- Ga2Al2Co2Mn (F222, No. 22): PET-OMat-S (machine-learned potential) highest Gamma-point phonon wavenumber of the calculated cell 394.9 cm^-1, ΔE vs. P4mm order -0.092 meV/atom